First-principles data

DFT (LDA) run on Mg3Al2O6 [R3m] (remark: doubtful: it includes the strain energy of another functional's geometry) finished: enthalpy of formation = -3.1 eV per atom
r2SCAN+SOC run on Li3Lu2ScPt3Si3 [Imm2] (remark: doubtful: it includes the strain energy of another functional's geometry) finished: enthalpy of formation = -0.9 eV per atom
RPA@r2SCAN run on tellurium disulfide [C2] finished: enthalpy of formation = 0.0 eV per atom
rev-vdW-DF2 run on CoCuW2P4 [P-3m1] finished: enthalpy of formation = -0.4 eV per atom
AM05 run on BaIn2AgZn [I4mm] finished: enthalpy of formation = -0.3 eV per atom
DFT (LDA) run on BaSrHgSb2 [Cmc21] (remark: doubtful: it includes the strain energy of another functional's geometry) finished: enthalpy of formation = -0.9 eV per atom
DFT-r2SCAN run on CuAg2Pd [I4/mmm] finished: enthalpy of formation = 0.0 eV per atom
DFT-r2SCAN run on AgAuIn2Se4 [I-4] finished: enthalpy of formation = -0.5 eV per atom
PET-OMAD-S (machine-learned potential) run on Be2Si2Bi3Sb [C2] finished: enthalpy of formation = 0.3 eV per atom
DFT-r2SCAN run on Y3Pt2NiGa3 [P-62m] finished: enthalpy of formation = -1.0 eV per atom
rVV10 run on PbSi6C7 [R3m] (remark: doubtful: it includes the strain energy of another functional's geometry) finished: enthalpy of formation = 0.1 eV per atom
optB88-vdW run on Si5C2Ge2Sn [R3m] finished: enthalpy of formation = 0.5 eV per atom
PET-OMAD-S (machine-learned potential) run on NbTiSiGe3 [C2] finished: enthalpy of formation = -0.5 eV per atom
TPSS run on Ba2ZnO2Br2 [C2/m] (remark: doubtful: it includes the strain energy of another functional's geometry) finished: enthalpy of formation = -2.2 eV per atom
r2SCAN+rVV10 run on LaNiAgGa [R3m] finished: enthalpy of formation = -0.3 eV per atom
DFT (LDA) run on Ba2AgP [R3m] finished: enthalpy of formation = -0.6 eV per atom
DFT (LDA) run on Pt2Cu3 [R-3m] finished: enthalpy of formation = -0.1 eV per atom
DFT-r2SCAN run on Ga3AlP2As2 [R3m] finished: enthalpy of formation = -0.5 eV per atom
DFT-r2SCAN run on In4P2AsSb [P3m1] finished: enthalpy of formation = -0.3 eV per atom
PET-MAD-S 1.6 (machine-learned potential) run on NbIr2Al [Fm-3m] finished: enthalpy of formation = -0.6 eV per atom
DFT (LDA) run on YInSb2S8 [C2/m] finished: enthalpy of formation = -0.6 eV per atom
DFT (LDA) run on Bi3GaSe6 [R3m] finished: enthalpy of formation = -0.3 eV per atom
DFT (LDA) run on Cd2In2O5 [R3m] (remark: doubtful: it includes the strain energy of another functional's geometry) finished: enthalpy of formation = -1.6 eV per atom
HSE06+D3(BJ) run on PoTe3Cl4 [Cm] finished: enthalpy of formation = -0.4 eV per atom